Calculated properties

Compound & Symmetry & Functional & Average Ti-site bond length (6 nearest neighbors) [Å] \\
\hline
K$_{2}$TiCl$_{6}$ & P2$_{1}$/c, monoclinic & r2SCAN meta-GGA & 2.350 \\